DFT results

We ran MGGAC on thortveitite-type yttrium pyrosilicate and found that its computed smallest direct gap is 5.730 eV.
We ran DFT-PBEsol on HfTi3C4 (Cmmm) and found that its bulk modulus is 259 GPa.
When HgAg$_2$GeS$_2$Te$_2$ (Fmm2) (in the unit cell of Ag$_2$HgSnS$_2$Te$_2$) is calculated with DFT-HSE06 (remark: doubtful), the computed band gap is 0.37 eV.
We ran LC-ωPBE on TaAsP (P$\bar{1}$) and found that its volume is 16.3 Å³/atom.
When Al$_3$YO$_6$ (R3) (+0.75% uniaxial strain parallel to [0001]) is calculated with DFT-PBEsol, the volume is 9.7 Å³/atom.
We ran DFT-PBEsol on Ca3Ga6BiSb2 (C2/m) and found that its bulk modulus is 45 GPa.
When Pb2ScNbO6 (R-3) is calculated with SevenNet-l3i5 (machine-learned potential), the lowest optical phonon at the zone centre (negative if imaginary) is -81.08 cm⁻¹.
We ran SevenNet-l3i5 (machine-learned potential) on ReWTa$_2$P$_4$ (P$\bar{6}$m2) and found that its volume is 15.3 Å³/atom.
We ran DFT-PBEsol on BeCu2PbTe4 (I-4) and found that its density of states within about 0.2 eV of the Fermi level is 0.314 states/eV per atom, its shear modulus (Hill average) is 18.75 GPa, its Young's modulus (Hill average) is 50.27 GPa, its elastic constant C11 is 69.16 GPa, its elastic constant C12 is 45.05 GPa and its elastic constant C13 is 43.75 GPa.
When MgRbSbCl$_6$ (P312) is calculated with PET-OMAD-S+D3(BJ) (machine-learned potential), the formation energy is -1.57 eV/atom.
When Zn$_4$BeSeTe$_4$ (Imm2) ((100) biaxial strain, ε = +1%) is calculated with DFT-r2SCAN, the longest distance from Zn to its first shell of neighbours is 2.647 Å and the strain normal to the (100) plane is -0.626 %.
When CdPtW (P4/nmm) is calculated with DFT-r2SCAN, the lowest optical phonon at the zone centre (negative if imaginary) is 25.19 cm⁻¹.